{"compound": "monoclinic Co1 Ir2(100) slab", "space_group": "C2/m, no. 12", "system": "14.0 Å thin film", "method": "HSE06", "WF [eV]": 4.97}
{"compound": "hexagonal Al1 C2 Ru1 Zr4(112̄0) slab", "space_group": "P6̄m2, no. 187", "system": "6.5 Å thin film", "method": "HSE06", "WF [eV]": 3.02}
{"compound": "Ta2S", "space_group": "P4/nmm", "system": "sheet, 2 layers", "method": "LDA", "WF [eV]": 4.15}
{"compound": "Zr6InC", "space_group": "R-3", "system": "(11-20) surface, 12.8 Å film", "method": "PBEsol", "WF [eV]": 3.51}
{"compound": "rhombohedral Al5 Ir1 Ni2 Rh2(112̄0) slab", "space_group": "R3m, no. 160", "system": "8.3 Å thin film", "method": "r2SCAN", "WF [eV]": 4.97}
{"compound": "Y2InN", "space_group": "Cmcm", "system": "(110) surface, 10.3 Å film", "method": "mBEEF", "WF [eV]": 3.18}
{"compound": "Ti2ZnAl", "space_group": "P4/mmm", "system": "(110) surface, 9.9 Å film", "method": "LDA", "WF [eV]": 3.67}
{"compound": "Nb3 Te8 V1", "system": "Sb substitutional on Te (next to 2 Nb and 1 V) in a sheet, Sb doping level: 12.5%", "method": "r2SCAN", "remark": "not the ground state; doubtful", "WF [eV]": 4.85}
{"compound": "tetragonal Ga1 Ni2 Pt1(100) slab", "space_group": "I4̄m2, no. 119", "system": "5.6 Å thin film", "method": "HISS", "WF [eV]": 4.89}
{"compound": "tetragonal C1 Fe1 La1 N1(100) slab", "space_group": "P4/nmm, no. 129", "system": "9.0 Å thin film", "method": "WC", "WF [eV]": 3.08}
{"compound": "NiCu3Al", "space_group": "R3m", "system": "(11-20) surface, 7.8 Å film", "method": "PBEsol", "WF [eV]": 4.51}
{"compound": "tetragonal Pt8 Te1(001) slab", "space_group": "I4/mmm, no. 139", "system": "5.9 Å thin film", "method": "PBEsol", "WF [eV]": 5.50}
{"compound": "Mo1 Si2", "system": "(001) slab, thickness of about 8 Å, with substitution of the outermost Si by Ge", "method": "PBEsol", "WF [eV]": 4.47}
{"compound": "monoclinic Au2 Cu1 Te4(110) slab", "space_group": "C2/m, no. 12", "system": "7.9 Å thin film", "method": "HSE06", "WF [eV]": 5.08}
{"compound": "tetragonal Cu8 Ge1(100) slab", "space_group": "I4/mmm, no. 139", "system": "11.4 Å thin film", "method": "r2SCAN", "WF [eV]": 4.38}
{"compound": "rhombohedral Cl1 H1 Sc1", "space_group": "R3̄m, no. 166", "system": "nanosheet, layer count 1", "method": "r2SCAN+D3(BJ)", "WF [eV]": 3.72}
{"compound": "monoclinic Fe2 Mn1 Ni3(100) slab", "space_group": "C2/m, no. 12", "system": "7.4 Å thin film", "method": "r2SCAN+rVV10", "WF [eV]": 4.22}
{"compound": "PtAg2", "system": "(10-11) film, about 11 Å thick ({511} on the underlying cubic axes), with Cu for the outermost Ag", "method": "r2SCAN", "WF [eV]": 4.80}
{"compound": "rhombohedral Au1 Ni1 Pd2(112̄0) slab", "space_group": "R3̄m, no. 166", "system": "6.9 Å thin film", "method": "r2SCAN+rVV10", "WF [eV]": 4.83}
{"compound": "tetragonal Fe4 Sn2 U1(100) slab", "space_group": "P4₂/mnm, no. 136", "system": "3.5 Å thin film", "method": "PBEsol", "WF [eV]": 4.30}
{"compound": "Ca2MgPd2", "space_group": "Immm", "system": "(010) surface, 11.7 Å film", "method": "HSE06", "WF [eV]": 3.12}
{"compound": "trigonal Mo3 Nb4 W2(112̄0) slab", "space_group": "P3̄m1, no. 164", "system": "9.0 Å thin film", "method": "PBEsol", "WF [eV]": 4.57}
{"compound": "trigonal Au2 Ni1 Sc3(101̄0) slab", "space_group": "P3̄m1, no. 164", "system": "4.0 Å thin film", "method": "mTASK", "WF [eV]": 2.23}
{"compound": "orthorhombic Ga2 Ir1 La5(100) slab", "space_group": "Pbam, no. 55", "system": "11.9 Å thin film", "method": "r2SCAN", "WF [eV]": 2.45}